Computed values

r²SCAN run on Y2ZnSb4 (P-4m2), neutral zinc antisite on the antimony site (site 2 of 3), supercell size: 28 atoms, reference: pure elements (remark: doubtful) finished: formation energy = 0.6 eV
optPBE-vdW run on CdI2-type HfTe2, hafnium-site iridium, substitution level 1/9 finished: density of states within about 0.4 eV of the Fermi level = 0.262 states/eV per atom
rev-vdW-DF2 run on HfZrGe2 (R-3m) finished: density of states within about 0.4 eV of the Fermi level = 0.268 states/eV per atom
r2SCAN+rVV10 run on CaNi8 (I4/mmm), neutral N interstitial, 27-atom cell, from the pure elements (remark: doubtful: it includes the strain energy of another functional's geometry) finished: formation energy = -0.3 eV
LDA run on Ni4CuSe8 (F-43m), (001) facet, thickness t = 14.8 Å finished: density of states within about 0.2 eV of the Fermi level = 0.619 states/eV per atom
rSCAN run on Cs2TlSb (P21/m), (010) facet, thickness t = 4.7 Å finished: electron affinity = 1.7 eV
r2SCAN+SOC run on Hf3Zr3Nb2N8 (C2/m), neutral interstitial carbon, 48 atoms/cell finished: density of states within about 0.4 eV of the Fermi level = 0.296 states/eV per atom
PBEsol+DMFT run on Mg2CrRh5B2 (P4/mbm) (remark: not the ground state) finished: largest lasting moment of a d shell in the paramagnet = 2.905 μB, largest instantaneous moment of a d shell = 3.336 μB
r²SCAN run on Co2Pd (P-62m), (10-10) facet, thickness t = 15.5 Å finished: work function = 4.4 eV
HSE06 run on MgTiIrPt (I-4m2) finished: density of states within about 0.4 eV of the Fermi level = 0.221 states/eV per atom
r2SCAN+rVV10 run on wurtzite ZnTe (P63mc), Fe substituting for Zn, 12.5% Fe finished: net spin moment of the cell = 4 μB, largest spin moment on one atom = 3.435 μB
MACE-MPA-0 (machine-learned potential) run on CsKO (C2/m) finished: lowest optical phonon at the zone centre (negative if imaginary) = 43.82 cm⁻¹
PBEsol run on BaCrS2 (P4/nmm), (100) facet, thickness t = 11.4 Å finished: calculated band gap = 0.0 eV
MACE-MPA-0+D3(BJ) (machine-learned potential) run on In9Ga3SbSe11 (P-62m), middle pair finished: interaction energy of the pair (negative for attraction) = 0.004 eV
PBEsol run on double perovskite Sr2LuNbO6, (010) facet, thickness t = 11.6 Å finished: ionization potential = 5.6 eV
HSE06 run on MnFe2Si (Fm-3m), silicon-site silver, substitution level 1/8 finished: density of states within about 0.4 eV of the Fermi level = 0.450 states/eV per atom, spin polarisation near the Fermi level = -39.25 %, net spin moment of the cell = 54.33 μB, largest spin moment on one atom = 3.053 μB
SevenNet-0 (machine-learned potential) run on Cs2BiF6 (Fm-3m), (110) surface, 9.9 Å film finished: surface energy = 0.1 J/m²
r2SCAN+D3(BJ)-ATM run on Sr3AgIn (Cmcm) finished: volume = 36 Å³ per atom
r²SCAN run on Sc2MnTiO6 (R3), titanium-site bismuth, substitution level 1/4 finished: lattice constant a = 5.302 Å, lattice constant c = 14.23 Å, mean distance from the doped site to its 6 nearest neighbours = 2.311 Å, change in volume per atom = 2.780 %
MACE-MPA-0 (machine-learned potential) run on MoFe4 (I4/m) finished: volume = 12 Å³ per atom
HISS+SOC run on Ta3MoGa2C2 (P3m1), (11-20) facet, thickness t = 4.6 Å finished: density of states within about 0.2 eV of the Fermi level = 0.288 states/eV per atom
LDA run on Sr3PdP4 (Immm), strontium-site sodium (8-fold site), substitution level 1/12 finished: density of states within about 0.4 eV of the Fermi level = 0.330 states/eV per atom
HSE06 run on ZnBi2O6 (P-31m), (11-20) facet, thickness t = 10.9 Å finished: calculated band gap = 2.0 eV [experiment: bulk ZnBi2O6 (P42/mnm): optical gap 1.7 eV (diffuse reflectance)]
r²SCAN run on Zr3MoC2N2 (Cm), (010) surface, 8.0 Å film finished: density of states within about 0.2 eV of the Fermi level = 0.390 states/eV per atom
r²SCAN run on CaMg2S3 (P-3m1), (11-20) surface, 9.4 Å film finished: electron affinity = 2.4 eV
PBEsol run on V2MoMn (Fm-3m), (110) facet, thickness t = 4.2 Å finished: density of states within about 0.2 eV of the Fermi level = 1.117 states/eV per atom
r2SCAN+D3(BJ) run on Hf2TiS5Se (Cm) finished: calculated band gap = 0.7 eV
r2SCAN+SOC run on A15 Nb3Al (Pm-3n), Ir substituting for Nb, 1 in 24 (remark: doubtful: it includes the strain energy of another functional's geometry) finished: substitution energy = -1.6 eV
GW (G0W0 from r2SCAN) run on AsOF (P21/c), arsenic-site germanium, substitution level 1/8 finished: calculated gap between filled and empty levels = 3.542 eV
r²SCAN run on Ba2LaNbO6 (C2/m), niobium-site silver, substitution level 1/4 finished: lattice constant a = 10.51 Å, lattice constant b = 6.078 Å, lattice constant c = 6.154 Å, mean distance from the doped site to its 6 nearest neighbours = 2.018 Å, change in volume per atom = -0.690 %
PBEsol run on SnPt2Se6, tin-site lead in a sheet, substitution level 1/4 finished: electron affinity = 4.5 eV
v2-sregTM run on NbMoS2Se2 (Pm) finished: density of states within about 0.4 eV of the Fermi level = 0.368 states/eV per atom